When Cl on Se's site beside a vacancy of Se across the layer in free-standing monolayer 2H-WSe2 is calculated with rev-vdW-DF2 (remark: such values missed their lab check), the charge-state transition level (+/0) referenced to the VBM is 0.56 eV, the charge-state transition level (+/0) under the CBM is 1.04 eV, the Fermi-level position of the +1/0 charge-state transition, with the vacuum level as zero is -4.76 eV, the charge-state transition level (0/-) referenced to the VBM is 1.40 eV, the charge-state transition level (0/-) under the CBM is 0.20 eV and the Fermi-level position of the 0/-1 charge-state transition, with the vacuum level as zero is -3.92 eV. When dmbd adsorbed on Ru(10-15) (dmbd: 2,3-dimethylbutadiene) is calculated with rev-vdW-DF2 (remark: this method missed its lab check), the adsorption energy E_ads (negative = bound) is -3.17 eV and the formation energy relative to CH4(g) and H2(g) is 2.64 eV.